First-principles data

crystal	case	method	remark	result
polar orthorhombic (Pca21) Hf0.5Zr0.5O2 with Al on 12.5% of the cation sites and Ta on 12.5% of the cation sites	stress-free, one quasi-random Hf12Zr12Al4Ta4O64 cell, lowest unconstrained path found for polarization reversal in 32 formula units	HSE06 on r²SCAN+rVV10 geometries	the saddle is unconfirmed	theoretical band gap (at the transition state) 5.47 eV
ZB InAs	platinum atom occupying an indium lattice site (PtIn)	DD-RSH-CAM	spin-orbit coupling matters here, and is left out; less sure for a partly filled d or f shell; this method missed its lab check	transition level ε(+1/0) measured from the VBM 0.28 eV; transition level ε(+1/0) measured down from the CBM 0.25 eV
gaseous IrMeCl	name: chloro(methyl)iridium	ωB97M-V//ωB97X-D3(BJ)	a ground state's spin is unsure	energy of the rearranged anion minimum relative to the vertically formed anion -0.63 eV
melt-quenched amorphous InGaZnO₄ (quench rate 3 K/ps)	O atom (bonded to 1 In, 1 Ga and 1 Zn; 3.86 Å from the defect) at interstitial H (charge -1; as a hydroxyl; nearest metals In at 2.3 Å, Ga at 2.5 Å, In at 2.5 Å, Ga at 2.8 Å and Zn at 3.0 Å)	HSE06 on r²SCAN geometries	such values missed their lab check; a learned potential made the glass; metals trap two of the electrons, and in HSE06 such forms are almost never as stable as charge +1	C_Q (e²qQ/h) of ¹⁷O 4.11 MHz
a free-standing (-101) film of 8 cation layers cut from monoclinic (P21/c) Hf0.5Zr0.5O2	Hf and Zr in alternate planes, with 5 H2O taken up on each face per 35 Å² cell	r²SCAN+rVV10	not checked against measurements	effective coordination number (ECoN) of cation layer 1, counted from the surface (average of the two surfaces) 6.7; effective coordination number (ECoN) of cation layer 2, counted from the surface (average of the two surfaces) 6.8; effective coordination number (ECoN) of cation layer 3, counted from the surface (average of the two surfaces) 6.7; effective coordination number (ECoN) of cation layer 4, counted from the surface (average of the two surfaces) 6.8
homogeneous gas reaction CoCl₂ + CH₃ → CoCl + CH₃Cl (abstraction route)	-	PBE0-D3(BJ)//ωB97X-D3(BJ)	the same calculation in ωB97M-V missed its lab check on activation energies; the saddle lies below the separated products; part of the path wasn't followed, so the barrier may be higher	transition-state enthalpy at 298 K (relative to the separated reactants, triplet path) 3.1 kJ/mol
silicon (111) surface with one CH₃ bonded to every outermost atom	surface Si atom (bonded to 3 Si, and to O of the adsorbate; 2.7 Å below the adsorbate-free surface's top heavy atom) beside reacted H2O2 (split into H2O (with no bond to the surface) and O (on Si)), coverage = 0.87/nm2	PBEsol ΔSCF on r²SCAN+rVV10 geometries	other products may be lower	Si 2p3/2 binding energy (referenced to the vacuum level of the adsorbate-free surface, calibrated to one measured line) 103.68 eV; silicon 2p3/2 core-electron binding energy shift (ΔCEBE) from the same level in the substrate 0.48 eV
SiClI₃ adsorbed on CsCl-type RuSi(110) with Ru/Si termination	-	rev-vdW-DF2	some starts fell apart, so it may be short-lived	shortest I-Ru distance (adsorbate I, surface Ru) 2.79 Å; intra-adsorbate Cl–Si bond length 2.07 Å; length of the longest Si-I bond within the adsorbed species 2.55 Å
a 3-atom Pt cluster on bare monoclinic HfO2(-111)	lowest heaped or upright form	r²SCAN+rVV10	-	shortest Pt-Pt bond length in the cluster 2.42 Å; nearest-neighbor distance to a surface O atom 2.10 Å; Q_Bader of the cluster -0.20 e; Hirshfeld net spin population N↑ − N↓ of the cluster 0.0 μ_B; adhesion energy relative to the free cluster frozen in its supported geometry (positive = bound) 5.28 eV
gaseous FeCp(OH)	name: (cyclopentadienyl)(hydroxo)iron	ωB97X-D3(BJ)	-	shortest Fe–C bond length (central atom to ligand) 2.233 Å; longest Fe(center)–C(ligand) distance 2.328 Å; Fe–O distance 1.804 Å; angle between the Fe–Cp centroid vector and the Fe–O bond 174 °
OH-terminated α-cristobalite SiO₂(101) bearing 4.9 single Si–OH groups per square nanometer	O atom (in CH4GaO; bonded to H and Ga; accepting an H bond from O) of the adsorbed product of the step O-GaMe2* + H2O → O-GaMe(OH)* + CH4 (earlier: GaMe3 binds at O-H and loses Me as CH4), coverage = 0.61/nm2	r²SCAN+rVV10	the product may have lower forms	oxygen–hydrogen bond length 0.96 Å; oxygen–gallium bond length 1.82 Å; H-bond distance as acceptor, measured to the H on the donor O 1.63 Å; height h above the top non-H atom of the adsorbate-free slab 1.3 Å
amorphous InGaO_x (In/Ga = 3/1)	In atom (bonded to 5 O at 2.02 to 2.25 Å), melt-quench model no. 3, without defects	DFT (r2SCAN)	such values missed their lab check, which had only other elements; a learned potential made the glass; the sign means little, as η is near 1	C_Q (e²qQ/h) of ¹¹⁵In -259 MHz; η (EFG) 1